Calculated properties

According to SevenNet-l3i5 (machine-learned potential), AlB3N3As [Pm] has a formation energy from the elements of -0.60 eV/atom.
According to PBEsol+D3(BJ), MgZn<sub>2</sub>CdS<sub>2</sub>Se<sub>2</sub> [Pm, no. 6] has a formation energy from the elements of -0.82 eV/atom.
According to r2SCAN, LuTaC2 [R-3m] has a c-axis resistivity–mean free path product of 25.41 10⁻¹⁶ Ω m².
At the PBEsol level, chalcopyrite CdSiAs<sub>2</sub> [I-42d, no. 122] (+1% biaxial strain in the (100) plane) (remark: without LO-TO splitting) shows a maximum zone-center phonon frequency (no LO-TO splitting) of 375 1/cm.
At the r2SCAN level, Nb<sub>5</sub>Ni [Cmmm, no. 65] (-2% biaxial strain in the (001) plane) shows an electronic density of states near the Fermi level (within about 0.2 eV) of 0.941 states/eV per atom, an energy relative to the unstrained structure of 11.39 meV per atom and an avg. in-plane stress (+ = tension) of -5.362 GPa.
According to OFR2, NbPd<sub>2</sub> [Immm, no. 71] (-3% biaxial strain in the (100) plane) has an atomic volume of 15.0 A^3/atom.
As measured, InN (F-43m) has a band gap of 0.61 eV (zincblende, direct). At the HISS level, InN [F-43m, no. 216] shows a theoretical band gap of 1.17 eV.
According to vdW-DF3-opt2, CdHgSeS [Cc] has a formation energy from the elements of -0.39 eV/atom.
At the rigid-ion Morse (force field) level, B8 BaO (-1% biaxial strain in the (11-20) plane) shows an energy relative to the unstrained structure of 1.271 meV per atom and an avg. in-plane stress (+ = tension) of -0.971 GPa.
According to HISS, HfNbRuZn [I4/mmm, no. 139] (+1.12% shear strain between [001] and [110]) has an electronic density of states near the Fermi level (within about 0.2 eV) of 0.429 states/eV per atom, an energy relative to the unstrained structure of 0.493 meV per atom and a shear stress of 0.854 GPa.
At the r2SCAN level, AlB<sub>2</sub>N<sub>3</sub> [P3m1, no. 156] (at 10 GPa) shows a min. optical phonon freq. at Γ (imag. as negative) of 245.2 1/cm, an average κ<sub>L</sub> at 300 K of 151.0 W m-1 K-1, a phonon thermal conductivity κ<sub>ph</sub> in the plane normal to c at 300 K of 171.5 W m-1 K-1, a κ<sub>ph</sub> ∥ c at 300 K of 109.9 W m-1 K-1 and a κ<sub>l</sub>,avg (300 K, no isotope scattering) of 164.0 W m-1 K-1.
According to sX-LDA, Mg<sub>2</sub>CdZnO<sub>4</sub> [P-4m2, no. 115] (+3% biaxial strain in the (001) plane, other dimensions held) has a theoretical band gap of 2.61 eV.